ordered AlP0.6Sb0.4 (space group Imm2) was studied in GGA-PBEsol, where its calculated direct gap Eg,dir equals 0.646 eV.
Within r²SCAN, the (010) surface of LaCoC (space group P21/c) (12.5 Å film) is found to have a work function of 2.47 eV.
A rhodium-on-gallium substitution (Rh(Ga)) in wolframite-type gallium tantalate (1 in 4) was studied in HSE (remark: doubtful: it includes the strain energy of another functional's geometry), where its substitution energy equals 2.56 eV.
The (11-20) surface plane of Sc4Ir3Ag (space group R-3m) (11.4 Å film) was studied in GGA-PBEsol, where its near-Fermi-level density of states (DOS, window half-width ≈ 0.2 eV) equals 0.556 states/eV per atom.
The (001) surface plane of KMnO4 (potassium manganate(VII)) (space group Pnma) (3.7 Å film) was studied in HSE, where its mean nearest-neighbour distance equals 1.785 angstrom, its distance between the top and bottom atomic planes of the slab equals 3.070 angstrom and its smallest interatomic separation equals 1.569 angstrom.
The (001) surface plane of FePd5Cu6 (space group Immm) (11.5 Å film) was studied in GGA-PBEsol, where its mean nearest-neighbour distance equals 2.546 angstrom, its distance between the top and bottom atomic planes of the slab equals 9.660 angstrom and its smallest interatomic separation equals 2.497 angstrom.
A neutral mercury vacancy (V(Hg)) (site 2 of 2) in PbCd2Hg2Se5 (space group P1) (30-atom cell) was studied in GGA-PBEsol, where its mean outward NN displacement Δr around the defect equals -0.163 angstrom and its max. displacement of host atoms equals 0.454 angstrom.
Within HSE, RbLi2F3 (space group I4/mmm) is found to have a calculated largest gap near EF of 9.553 eV and a calculated electronic gap between occupied and empty levels of 9.553 eV.
The (11-20) surface of Ba2Pd6GaAl (space group R-3) (6.6 Å film) was studied in HSE (remark: doubtful: it includes the strain energy of another functional's geometry), where its surface energy per unit area equals 0.96 J/m².
Within SevenNet-l3i5+D3(BJ) (machine-learned potential), a neutral oxygen vacancy (V(O)) (site 8 of 8) in ZrTiGe2O8 (space group Cm) (36-atom cell, from the pure elements) is found to have an E_f of 4.96 eV.
The (100) surface of Fe2Co2Ni (space group I4mm) (3.7 Å film) was studied in GGA-PBEsol, where its magnetization M equals 1.95 Bohr magnetons per atom.
The (110) surface of Pb3Sn3SeTe5 (space group P2/m) (7.7 Å film) was studied in HSE, where its E_vac − E_CBM equals 3.98 eV.
The (110) surface of Zn2OS (space group I-42d) (8.7 Å film) was studied in WC (remark: doubtful: it includes the strain energy of another functional's geometry), where its surface energy per unit area equals 0.82 J/m².
Within rMS-RPBEl, a (10-10) film of TaPd3 (about 14 Å thick ({10-10} on the underlying hexagonal axes)) is found to have a near-Fermi-level density of states (DOS, window half-width ≈ 0.2 eV) of 0.587 states/eV per atom.
A neutral copper interstitial defect (Cu(i)) in Ge2Si5C5Sn2 (space group R3m) (42-atom cell) was studied in r²SCAN, where its max. displacement of host atoms equals 2.430 angstrom.
Within HSE, the (100) surface plane of BaCuCrAs2 (space group I-4m2) (6.1 Å film) (remark: doubtful: the cells may differ in a second way, such as a distortion that only some of them made, so their differences needn't come from the stated change) is found to have a work function of 3.36 eV.
Within DFT-LDA, a platinum-on-cadmium substitution (Pt(Cd)) in CdAs2 (cadmium diarsenide) (space group I4_122) (1 in 8) (remark: doubtful: it includes the strain energy of another functional's geometry) is found to have a substitution energy of 0.78 eV.
SnBiSbTe4 (space group P2/m) was studied in HISS, where its calculated direct gap Eg,dir equals 0.751 eV and its hole eff. mass (directional harmonic avg.) equals 0.139 mₑ.
The (110) surface plane of W3Cr2 (space group P4/mmm) (8.6 Å film) was studied in HSEsol, where its calculated energy band gap equals 0.00 eV.
Within r²SCAN, a carbon-on-oxygen substitution (C(O)) (site 6 of 7) in BaMn3O6 (space group C2/m) (1 in 24) (remark: not the ground state) is found to have a unit-cell parameter a of 20.80 angstrom, a unit-cell parameter b of 3.946 angstrom, a c of 5.664 angstrom, an average distance from the dopant site to its 4 nearest neighbors of 1.946 angstrom and a change in average atomic volume of -0.519 %.
Within r²SCAN, CsBiSTe (space group R3m) is found to have an enthalpy of formation of -0.81 eV/atom.
Within MEAM (force field), MnCoNi2 (space group I4/mmm) (remark: without LO-TO splitting) is found to have a top zone-centre optical mode of 292 cm⁻¹.
Within WC, an arsenic-on-tellurium substitution (As(Te)) (5-fold site) in a sheet of InSbTe2 (1 in 16) is found to have a near-Fermi-level density of states (DOS, window half-width ≈ 0.4 eV) of 0.328 states/eV per atom.
A neutral C vacancy in ZrNbAlC (space group P-6m2) (32-atom cell) was studied in DFT-LDA, where its near-Fermi-level density of states (DOS, window half-width ≈ 0.4 eV) equals 0.509 states/eV per atom.
Within GGA-PBEsol, Zn4SSe2Te (space group Cm) is found to have a calculated largest gap near EF of 0.995 eV and a calculated electronic gap between occupied and empty levels of 0.995 eV.
A gallium-on-mercury substitution (Ga(Hg)) (5-fold site) in HgTeO3 (mercury(II) tellurite) (space group P-1) (1 in 8) was studied in HSE, where its unit-cell parameter a equals 6.126 angstrom, its unit-cell parameter b equals 7.715 angstrom, its c equals 7.677 angstrom, its average distance from the dopant site to its 5 nearest neighbors equals 1.951 angstrom and its change in average atomic volume equals -0.484 %.
Within HSE12, UBi2 (uranium dibismuthide) (space group P4/nmm) (remark: not the ground state) is found to have a magnetization M of 0.69 Bohr magnetons per atom.
Within GGA-PBEsol, the (10-11) surface of Ir3Rh3Pt (space group R-3) (11.2 Å film) is found to have a work function of 4.95 eV.
The (100) surface plane of Au8Sn (space group I4/mmm) (8.8 Å film) was studied in DFT-LDA, where its near-Fermi-level density of states (DOS, window half-width ≈ 0.2 eV) equals 0.306 states/eV per atom.
Within HISS+SOC, the (100) surface plane of MgY2Cu2 (space group P4/mbm) (7.6 Å film) (remark: doubtful: it includes the strain energy of another functional's geometry) is found to have a surface energy per unit area of 1.26 J/m².
Within HISS, Sc4ZrRu5 (space group P4/mmm) is found to have a calculated energy band gap of 0.00 eV.
The (11-20) surface of CaScCu2Ga2 (space group P-3m1) (6.4 Å film) was studied in GGA-PBEsol, where its surface energy per unit area equals 1.54 J/m².